Calculated properties

Q: What does r2SCAN+U give for triclinic SrNb$_4$VO$_{12}$ (P1)?
A: The shear modulus is 53 GPa and the elastic modulus is 136 GPa.

Task: estimate the DFT-r2SCAN result for MgNbFe4 (F-43m).
Answer: shear modulus 88 GPa and elastic modulus 219 GPa

Q: What does r2SCAN+rVV10 give for Li2ZnSnS4 (Pc)?
A: The shear modulus is 20 GPa and the elastic modulus is 52 GPa.

Task: estimate the r2SCAN+U result for orthorhombic LiMgAsO$_4$ (Pnma).
Answer: shear modulus 58 GPa and elastic modulus 143 GPa